LDA predicts that SiP₂ [P-42₁m] has a TD-DFT reflectivity R at λ = 58.4 nm of 7.5 %, a TD-DFT reflectivity R at λ = 30.4 nm of 0.19 %, an attenuation length at a wavelength of 58.4 nm from time-dependent DFT of 44.4 nm, an attenuation length at a wavelength of 30.4 nm from time-dependent DFT of 259.9 nm and an absorption length ratio L_abs(30.4 nm)/L_abs(58.4 nm) of 5.9.

LDA predicts that double perovskite YNaCs₂I₆ [Fm-3m] has a TD-DFT reflectivity R at λ = 58.4 nm of 3.4 %, a TD-DFT reflectivity R at λ = 30.4 nm of 0.12 %, an attenuation length at a wavelength of 58.4 nm from time-dependent DFT of 17.3 nm, an attenuation length at a wavelength of 30.4 nm from time-dependent DFT of 123.6 nm and an absorption length ratio L_abs(30.4 nm)/L_abs(58.4 nm) of 7.1.